{"compound": "amorphous Si3N4 with 4.3×10¹⁴ cm⁻² NH2 and 4.3×10¹⁴ cm⁻² NH", "system": "reaction N-H* + WCl5 → N-WCl4* + HCl at a full inhibitor layer of acetic acid (bound by AcOH + NH2* → C2H3O2* + NH3; 4.3 per nm²), less one molecule per cell,, surface cell area 1.16 nm², p = 10 Pa", "method": "transition-state theory on HSE06-D3(BJ)//r²SCAN+rVV10", "remark": "not checked against measurements; an unconfirmed saddle; its edge-sharing tetrahedra may be unusually reactive; one patch of a glass that a learned potential made; the slab has a lower form; with estimated vibrations", "activation energy of the reaction from the adsorbed state, from the local Arrhenius slope at 400 °C [eV]": 1.34, "log10(k/s⁻¹) from the adsorbed state at 400 °C": 3.2, "base-10 logarithm of the reactive sticking coefficient, 400 °C": -5.2}
{"compound": "amorphous InGaZnO4 (a-InGaZnO4)", "system": "O atom (bonded to 1 In and 2 Ga; to 2 Ga and 1 Zn without the defect; 2.51 Å from the defect) at an O vacancy (charge 0; the missing O was bonded to 1 In, 1 Ga and 1 Zn; nearest metals Zn at 1.7 Å, Ga at 1.7 Å, In at 2.5 Å, Ga at 2.6 Å and In at 2.9 Å)", "method": "LAK on r²SCAN geometries", "remark": "such values missed their lab check; a learned potential made the glass; includes a lasting rearrangement of the glass", "oxygen-17 quadrupolar coupling C_Q [MHz]": 4.48}